Calculations on a substitutional Al impurity at the In site (AlIn) in Sr2Au4InSn3 (P-4m2, No. 115) (1 in every 4 substituted) with r2SCAN yield a lattice parameter a of 4.681 angstrom, a cell length c of 11.29 angstrom, a doped-site bond distance d_avg, averaged over the 4 nearest neighbours of 2.620 angstrom and a relative variation of the volume per atom of -0.958 %.

With HSE06, we obtain for Ba2Zr3O8 (C2/m, No. 12) a lattice parameter a of 12.52 angstrom, a unit-cell edge length b of 6.612 angstrom, a cell length c of 5.548 angstrom, a ρ of 5.222 g/cm3, an average distance from each atom to its closest neighbor of 2.154 angstrom and a cell angle beta (conventional cell) of 110.5 °.

Calculations on a substitutional Au impurity at the Cu site (AuCu) (site 2 of 2) in LaAgCu2F8 (C2, No. 5) (1 in every 4 substituted) with PBEsol (remark: doubtful) yield a lattice parameter a of 8.054 angstrom, a unit-cell edge length b of 10.19 angstrom, a cell length c of 5.688 angstrom and a doped-site bond distance d_avg, averaged over the 4 nearest neighbours of 2.083 angstrom.

With PBEsol, we obtain for a substitutional Ru impurity at the Fe site (RuFe) in Ti2MnFePt2Al2 (P-4m2, No. 115) (1 in every 4 substituted) a lattice parameter a of 4.245 angstrom, a cell length c of 6.013 angstrom, a doped-site bond distance d_avg, averaged over the 8 nearest neighbours of 2.630 angstrom and a relative variation of the volume per atom of 0.750 %.